{"compound": "HfZrO4 (hafnium zirconate)", "space_group": "No. 7", "system": "W_Hf-Ga_Hf, polar orthorhombic phase, Hf and Zr in alternate (001) planes, charge -1, spin 1, about C1 symmetry, nucleus: Ga with 5 O at 1.94 to 2.09 Å, part of the defect, 3.65 Å from the atom with the most spin", "method": "hybrid DFT (HSE06)", "quadrupole coupling eQVzz/h of ⁶⁹Ga [MHz]": 9.07, "field-gradient asymmetry η": 0.51, "net spin on the atom (in its Voronoi cell) [electrons]": 0.006, "net s spin on the atom (in its PAW sphere) [electrons]": 0.003, "net p spin on the atom (in its PAW sphere) [electrons]": 0.002}
{"compound": "wurtzite GaN", "space_group": "P63mc", "system": "Ge on Ga's site next to Mn on Ga's site, charge +1, spin 2, about C1 symmetry, nucleus: Ga with 4 N at 1.93 to 1.98 Å, 3.18 Å from the atom with the most spin", "method": "r2SCAN on HSE06 geometries", "quadrupole coupling eQVzz/h of ⁶⁹Ga [MHz]": 10.1, "net spin on the atom (in its Voronoi cell) [electrons]": 0.009}